At the r2SCAN+SOC level, Rb2NaPaTe4 (P2/m) shows a spin splitting of the valence band of 0.00 meV, a linear-in-k valence-band spin-splitting parameter of 0.00 eV Å, a conduction-band spin splitting of 0.00 meV and a conduction-band spin-splitting coefficient α of 0.00 eV Å.
According to r²SCAN, Mg4ZnIn4 (I4/mmm) has an avg. Bader vol. (Mg) of 8.4 Å³, an avg. Bader vol. (Zn) of 27.6 Å³ and an avg. Bader vol. (In) of 34.5 Å³.
According to r²SCAN, Cu2(PO4)F (C2/c) has a m_e*[010] of 12 m_0 and an electron m* at 7° relative to the a axis of 46 m_0.
According to r²SCAN, Sr3Ni2Zn2P4 (P-3m1) has a NN Ni–P separation of 2.30 Å, a NN Zn–P separation of 2.40 Å, a NN Sr–P separation of 3.04 Å and a NN Sr–Ni separation of 3.19 Å.
At the r²SCAN level, La2MgFeC (P4/mmm) shows an atomic volume of 22.7 Å3/atom.
At the r2SCAN+rVV10 level, Y2SnSe4 (Cmcm) shows an electron effective mass for density of states calculations of 1.1 m_0, an effective conduction band density of states (300 K) of 3e+19 cm⁻³, a splitting between the lowest and second-lowest conduction bands of 0.00 eV, a m_h* of 0.67 m_0, a hole density-of-states effective mass of 0.72 m_0 and an effective density of states in the valence band at 300 K of 1.5e+19 cm⁻³.
At the r²SCAN level, TiNb6Ga (Amm2) shows a rigidity modulus of 31.6 GPa, a Young modulus of 89.0 GPa, a Poisson ratio of 0.41, a mass density of 7.99 g/cm^3, a B of 159 GPa and an A^U of 0.58.
At the r²SCAN level, ScGaGe (Cmcm) shows a 400–700 nm absorption cross section per volume of a sphere in water in the small-particle limit of 14 μm²/μm³ and a 700–1350 nm absorption cross section per volume of a sphere in water in the small-particle limit of 4.8 μm²/μm³.
At the r2SCAN+rVV10 level, Cs2Re2S5 (R-3c) shows a S–S nearest-neighbor distance of 2.09 Å, a NN Re–S separation of 2.40 Å and a NN Cs–S separation of 3.38 Å.
At the r2SCAN+U level, Sr2FeGe2O7 (P21212) shows a net magnetization of 0.00 μB/atom.
At the r2SCAN+rVV10 level, pyrite-type Ir3Te8 (R-3) (remark: metallic, and in good metals electrons carry most of the heat) shows a Pugh's ductility index (B/G) of 1.36, a P-wave velocity V_P of 4.01 km s⁻¹, a v_t of 2.44 km s⁻¹, an average sound velocity of 2.70 km s⁻¹, a Debye temperature (Θ_D) of 277 K and a lower limit of lattice thermal conductivity of 0.59 W m-1 K-1.
According to r²SCAN, InSn4 (Immm) has an average partial charge on indium by Bader partitioning of 0.11 e and an average partial charge on tin by Bader partitioning of -0.03 e.